First-principles data

When SrHfO2 (space group R3m) is calculated with GGA-PBE (remark: doubtful: it includes the strain energy of another functional's geometry), the formation energy is -2.46 eV atom⁻¹.
When CoNiGeSi (space group P4mm) (under biaxial strain of +3% in the (100) plane, other dimensions fixed) is calculated with GGA-PBEsol, the calculated Eg is 0.00 eV.
We ran WC on ScInN₂ (space group P4/mmm) (-0.75% uniaxial deformation along [001]) (remark: doubtful) and found that its directionally averaged hole effective mass (harmonic mean) is 0.529 mₑ.
When GaAl₂As₃ (space group I4̄m2) is calculated with PBEsol+D3(BJ), the directionally averaged hole effective mass (harmonic mean) is 0.193 mₑ.